First-principles data

LiPN2 in Pna21 (temperature: 300) was studied in HSE, where its lattice thermal conductivity in its best direction at 300 K by the Boltzmann equation in HSE06 equals 49.58 W/(m K), its mean lattice thermal conductivity with one isotope of each element at 300 K by the Boltzmann equation in HSE06 equals 47.36 W/(m K), its share of the heat-carrying phonons' scattering that is by four-phonon collisions at 300 K by the Boltzmann equation in HSE06 equals 3.4 %, its free path beyond which half of the heat is carried at 300 K by the Boltzmann equation in HSE06 equals 109.2 nm, its lattice thermal conductivity along a at 300 K by the Boltzmann equation in HSE06 equals 41.48 W/(m K) and its lattice thermal conductivity along b at 300 K by the Boltzmann equation in HSE06 equals 47.10 W/(m K).